Computed values

r²SCAN run on •N≡Si2Ga dangling bond with an added F, near the interface of Si3N4 on polar-face GaN, 1.4 Å into the amorphous Si3N4 from interface 1, the Ga face, (0001), of GaN against Si3N4 (remark: one site in one model; the carrier is trapped on other atoms nearby; the site was built around H, so may be tight; a lower structure may be missing; not checked against measurements) finished: dissociation energy for release of a free F atom, defect charge q = 0 in both initial and final states = 1.61 eV, F binding energy E_b (free-atom reference, E_F at the GaN VBM, positive = bound) = 1.61 eV
r²SCAN run on an O vacancy with added F near the interface of amorphous Al2O3 on amorphous SiO2, 0.5 Å into the amorphous Al2O3 from interface 2 (remark: one site in one model; not checked against measurements) finished: dissociation energy for release of a free F atom, defect charge q = 0 in both initial and final states = 5.25 eV, energy released on binding a free F atom, with the Fermi level at the conduction-band minimum of amorphous Al2O3 = 6.36 eV
HSE run on N on O's site with added F near the interface of amorphous HfO2 on amorphous In2O3, 2.3 Å into the amorphous In2O3 from interface 1 (remark: one site in one model; includes a wider rearrangement of the stack; not checked against measurements) finished: dissociation energy for release of a free F atom, defect charge q = +4 in both initial and final states = 4.96 eV, dissociation energy for release of a free F atom, defect charge q = +3 in both initial and final states = 5.54 eV, energy released on binding a free F atom, with the Fermi level at the conduction-band minimum of amorphous In2O3 = 5.04 eV
HISS run on O vacancy with added F near the amorphous HfO2/amorphous SiO2 interface, 5.5 Å into the amorphous HfO2 from interface 1 (remark: one site in one model; a lower structure may be missing; not checked against measurements) finished: dissociation energy for release of a free F atom, E_F = E_VBM of a-HfO2 = 2.75 eV, binding energy of F relative to a free F atom (positive if bound), Fermi level at midgap of amorphous HfO2 = 5.93 eV